Simulation summary

| crystal | method | remark | result |
|---|---|---|---|
| Cd(0001) on TiO2-ended SrTiO3(001) (cubic perovskite structure) | r²SCAN+rVV10 | this method failed a lab check: a work of adhesion's change between two substrates | ideal work of separation (W_sep) 0.68 J/m2; metal–substrate work of adhesion W_a (not exceeding 2σ_metal) 0.68 J/m2; equilibrium contact angle 62 degrees |
| tetragonal Zr2Ni (110) on a monoclinic TiS3 (10-1) substrate | r²SCAN+rVV10 | this method failed a lab check: work of separation | separation work 4.23 J/m2 |
| cubic Pd3Sn (111) on an orthorhombic FeAl6 (001) substrate | r²SCAN+rVV10 | - | separation work 3.06 J/m2; shortest nearest-neighbour distance across the interface 2.40 Å; contact potential across the interface 0.10 eV |
| B27-TiB (001) on a hexagonal SrCuAs (10-10) substrate | r²SCAN+rVV10 | this method failed a lab check: work of separation | separation work 2.33 J/m2 |
| stannite Ag2ZnSnS4 (001) on a tetragonal Sr2ZnN2 (001) substrate | r²SCAN+rVV10 | - | separation work 1.06 J/m2; shortest nearest-neighbour distance across the interface 2.17 Å; interface dipole Δ 2.24 eV |
| rhombohedral MgTiO3 (0001) on a hexagonal WSe2 (0001) substrate | r²SCAN+rVV10 | - | separation work 0.42 J/m2; shortest nearest-neighbour distance across the interface 2.95 Å; interface dipole Δ 0.24 eV |
| β-W (111) on a trigonal SnS2 (0001) substrate | r²SCAN+rVV10 | this method failed a lab check: work of separation | separation work 3.97 J/m2 |
| cubic VN (100) on a tetragonal Pb2ZrTiO6 (110) [perovskite (100)] substrate | r²SCAN+rVV10 | this method failed a lab check: work of separation | separation work 2.42 J/m2 |
| cubic TaN (100) on a monoclinic Zn2V2O7 (021) substrate | r²SCAN+rVV10 | this method failed a lab check: work of separation | separation work 1.99 J/m2 |
| Pm-3m PbTiO3(110) on R-3c AlF3(10-14) | r²SCAN+rVV10 | - | separation work 1.67 J/m2; shortest nearest-neighbour distance across the interface 1.75 Å; interface dipole Δ -3.84 eV |
| TiSi2 (021) [Cmcm] on an orthorhombic Sb2Se3 (101) substrate | r²SCAN+rVV10 | this method failed a lab check: work of separation | separation work 1.01 J/m2 |
| hexagonal Ni3N (10-11) on a tetragonal Mo2B (101) substrate | r²SCAN+rVV10 | - | separation work 5.17 J/m2; shortest nearest-neighbour distance across the interface 1.89 Å; contact potential across the interface 0.32 eV |
| orthorhombic Cs2S3 (110) on a monoclinic HfO2 (10-1) substrate | r²SCAN+rVV10 | - | separation work 0.56 J/m2; shortest nearest-neighbour distance across the interface 2.60 Å; interface dipole Δ -0.98 eV |
| CuZn(110) on In2O3(110) (bixbyite structure) | r²SCAN+rVV10 | this method failed a lab check: a work of adhesion's change between two substrates | ideal work of separation (W_sep) 1.57 J/m2; metal–substrate work of adhesion W_a (not exceeding 2σ_metal) 1.57 J/m2; equilibrium contact angle 92 degrees |
| tetragonal Cu2ZnSiTe4 (001) on a cubic CaS (100) substrate | r²SCAN+rVV10 | - | separation work 0.78 J/m2; shortest nearest-neighbour distance across the interface 2.25 Å; interface dipole Δ 0.82 eV |
| monoclinic CoGe (110) on a rhombohedral Ge4As2Te7 (0001) substrate | r²SCAN+rVV10 | this method failed a lab check: work of separation | separation work 1.72 J/m2 |